Cu₃Ba₂O₄Cl₂ (No. 139) by r2SCAN+U => magnitude of C_Q(O) 5.20 MHz, highest O NQR frequency 1.47 MHz, main component V_zz of the EFG tensor at Cl 0.94 ×10²¹ V/m², EFG asymmetry parameter η at the Cl site 0.00, magnitude of C_Q(Cl) 1.86 MHz, highest Cl NQR frequency 0.931 MHz
Sn₂Pb₃GeTe₆ (No. 12) by r2SCAN+rVV10 => number of electrons in occupied 4s states per Ge atom 1.9, occupied Ge 4s band center relative to the valence band maximum -7.54 eV, number of electrons in occupied 4p states per Ge atom 2.1, number of electrons in occupied 5s states per Te atom 1.8, occupied Te 5s band center relative to the valence band maximum -11.32 eV, number of electrons in occupied 5p states per Te atom 4.3
Pt₆Mg₅Ge (No. 65) by r²SCAN => imaginary part of the interband dielectric function at 3 eV 12, imaginary part of the interband dielectric function at 5 eV 5.6
Cu4GaP10 (R3m) by r²SCAN => bare plasma frequency ω_pl 2.29 eV, square root of the mean-square Fermi velocity 3.42 ×10⁵ m/s, product of resistivity and mean free path 32.6 ×10⁻¹⁶ Ω m², minimum plasma frequency 2.00 eV, maximum plasma frequency 2.43 eV, product of resistivity and electron mean free path along the most favourable axis 29.5 ×10⁻¹⁶ Ω m²